Si(100) (2×1) reconstructed surface with every dimer atom capped by one Cl, reaction PH2(tBu) → PH(tBu)* + H* (opening one of the surface's Si-Si bonds; PH2(tBu) = (tert-butyl)phosphine), simulation cell cross-section 1.18 nm² by r2SCAN+rVV10 → P-Si distance at the transition state (a bond that the reaction forms) 2.28 Å, H-Si distance at the transition state (a bond that the reaction forms) 1.82 Å, P-H distance at the transition state (a bond that the reaction breaks) 1.57 Å, Si-Si distance at the transition state (a bond that the reaction breaks) 3.14 Å, lower bound on the transition state's imaginary frequency 671 cm-1